Calculated properties

Compound  Symmetry  Case  lab value  Functional  Remark  Result
Zr5Ge2  C2/c, monoclinic  -  -  r²SCAN  -  mean energy of a set of vacancies 1.95 eV
spinel MnCr2O4  -  -  -  r2SCAN+rVV10  -  energy of formation -2.39 eV per atom
MgCdZn2S4  I-42m, tetragonal  -  -  G0W0@r2SCAN (with r2SCAN's spin-orbit coupling added)  -  calculated least direct gap by G0W0 with spin-orbit coupling 3.71 eV; calculated excess of the least direct gap over the band gap by G0W0 with spin-orbit coupling 0.00 eV
TaPd12In3 (001) surface  P4/mmm, tetragonal  slab: large  -  learned potential, on a structure that it relaxed and DFT didn't  -  adsorption energy of H by a learned potential, on a structure that it relaxed and DFT didn't -0.39 eV; adsorption energy of O by a learned potential, on a structure that it relaxed and DFT didn't 1.39 eV; adsorption energy of H less that of O by a learned potential, on a structure that it relaxed and DFT didn't -1.78 eV
CaPb2O2Br2  C2/m  -  -  G0W0@r2SCAN  -  calculated band gap by G0W0 3.90 eV
Cd2GaPN4  I-4, tetragonal  -  -  HSE06 with spin-orbit coupling where it matters, over all directions  -  mean electron mass 0.28 electron masses
BaVO3  P-3m1, trigonal  -  -  r²SCAN  -  volume 12.8 Å³ per atom
Sr2Fe2OSe2F2  I4/mmm, tetragonal  -  -  r2SCAN+U  -  largest atomic moment 3.34 μB; magnetisation 0.00 T; lead of parallel spins over the best other order -51 meV per magnetic atom
Fe5Ga  Cmmm  -  -  r²SCAN  -  energy of formation -0.07 eV per atom
Ba3O2  I4_1md, tetragonal  -  -  r2SCAN+rVV10  with most of the surface rearranged  elongation of the equilibrium shape 1.21; flatness of the equilibrium shape 1; share of the equilibrium shape on its main form of face 36 %; mean surface energy of the equilibrium shape 0.37 J/m²; formation energy of a 5 nm particle -2.075 eV per atom; sphericity of the equilibrium shape 0.96
Ag7CuZn16B8O32  I-42m, tetragonal  -  -  r2SCANh  -  calculated band gap with spin-orbit coupling 0.95 eV; density 6.24 g/cm³; energy above competing phases 59 meV/atom
BaAs2O6  C2/c, monoclinic  -  -  r²SCAN  -  shear modulus 36 GPa; Young's modulus 93 GPa
SmCuS2  P2_1/c, monoclinic  -  -  r²SCAN  4f levels left out  calculated band gap 1.41 eV
GaAlAsP  R3m  interstitial N  -  r2SCAN, against HSE06's band edges  -  defect's acceptor level, above the valence-band top 1.50 eV; defect's deepest level, from the nearer band edge 0.60 eV
Y16Mo15O44(AsO4)  P-1, triclinic  -  -  r2SCAN+U  -  largest atomic moment 1.68 μB; magnetisation 0.04 T; lead of parallel spins over the best other order -55 meV per magnetic atom
BaTi(AsO4)2  C2/m, monoclinic  -  -  r2SCAN+rVV10  -  net moment 0.00 μB per atom
rhombohedral Sb  R-3m, rhombohedral  -  Sb (amorphous): band gap = 0.1 eV  rev-vdW-DF2  -  calculated band gap 0.00 eV
KPd5As3  Cmcm, orthorhombic  -  -  r²SCAN  -  bulk modulus 92 GPa
ScHf15N8  Imm2, orthorhombic  Sc as a dilute alloying solute  -  r²SCAN  -  heat of solution of the dopant -0.12 eV; heat of solution of the dopant at saturation 0.56 eV; change of volume by one atom of the dopant 0.1 Å³; binding energy of the dopant with a vacancy -0.16 eV
(CS2)(S12)  R-3m, rhombohedral  -  -  r2SCAN+rVV10  -  net moment 0.00 μB per atom
Sc2TaB6 (11-21) surface  P6/mmm, hexagonal  -  -  r2SCAN+rVV10  -  work function 4.15 eV
HfBi  P4/nmm, tetragonal  -  -  r2SCAN+rVV10  -  shear modulus 24 GPa; Young's modulus 61 GPa
AlZr7N8  Fm-3m, cubic  Vac_N^0 center  -  r2SCAN with the RPA's correction  -  energy of a vacancy of N with the RPA's correction 3.38 eV
Tl4Nb4O13  Pmma, orthorhombic  Vac_O^0 center, at the O-rich extreme  -  r²SCAN  -  defect formation energy 1.45 eV